Calculated properties

At the r2SCAN+rVV10 level, one Kr atom in a-SiCN:H with 39 at.% H (modeled as Si$_{36}$N$_{22}$C$_{28}$H$_{54}$) (most stable location in one simulation box, center-to-nearest-atom distance in undisturbed glass: 2.71 Å, shortest contact: Kr···H 2.75 Å) (remark: not checked against measurements; the glass is a bond-switching model) shows a solution energy (from the free gas, negative if bound) of -0.26 eV and a zero-point correction to the solution energy of 0.01 eV.
At the HSE06 on r2SCAN geometries level, interstitial Ru in amorphous La$_2$Si$_2$O$_7$ (defect charge 0, energetically preferred site of each cell, arithmetic mean over cells) (remark: not checked against measurements; a learned potential made the glass) shows a solution energy (against a free Ru atom) of -2.07 eV.
According to RPBE on r2SCAN geometries, a Ru substitutional on N (Ru$_{N}$) in Nb$_4$N$_3$ [I4/mmm, no. 139] (energetically preferred inequivalent site, rich-limit μ set by the bulk elements or by vacancies forming spontaneously, secondary compounds excluded) (remark: not checked against measurements) has a solution energy (Nb-rich, Ru from bulk Ru) of 4.59 eV and a solution energy (N-rich, Ru from bulk Ru) of 6.42 eV.
At the r2SCAN meta-GGA level, one N atom captured by the Ru monovacancy in ruthenium aluminide [Pm$\bar{3}$m, no. 221] (N coordination: 2 Al + 3 Ru, incl. E$_f$ of the Ru vacancy, μ_N from N$_2$(g), μ_Ru from elemental Ru) (remark: not checked against measurements) shows a solution energy (without zero-point energy) of 1.91 eV and a solution energy (with zero-point energy) of 1.95 eV.
According to optB86b-vdW on r2SCAN geometries, a Co substitutional on Ti (Co$_{Ti}$) in Ti$_2$CN [I4$_1$/amd, no. 141] (alloy with an ordered atomic arrangement) (remark: not checked against measurements) has a solution energy (against bulk Co and bulk Ti) of 4.58 eV.
At the r2SCAN meta-GGA level, interstitial Ca in amorphous Ta$_2$O$_5$ (q = +2 e, Fermi level in mid-gap, arithmetic mean over the global-minimum sites of the cells) (remark: not checked against measurements; a learned potential made the glass) shows a solution energy (against bulk Ca) of -6.09 eV and a solution energy (against a free Ca atom) of -8.19 eV.
At the PBEsol on r2SCAN geometries level, Ag at an interstitial site (Ag$_{i}$) in hafnium nitride [Fm$\bar{3}$m, no. 225] (remark: not checked against measurements; it pushes an atom of N off its site) shows a solution energy (against bulk Ag) of 10.93 eV.
At the PBEsol on r2SCAN geometries level, interstitial Sn in amorphous Al$_2$O$_3$ (defect charge 0, energetically preferred site of each cell, arithmetic mean over cells) (remark: not checked against measurements; a learned potential made the glass) shows a solution energy (against bulk Sn) of 2.83 eV and a solution energy (against a free Sn atom) of -0.74 eV.